{"compound": "ordered Hf₀.₅Ti₀.₅Pt₂Zn", "space_group": "P4/mmm", "method": "PBEsol", "bulk modulus K [GPa]": 214}
{"compound": "Bi₄Ni₂O₉", "space_group": "Pna2₁", "method": "r2SCAN+U", "net magnetic moment μ [μ_B/atom]": 0.00}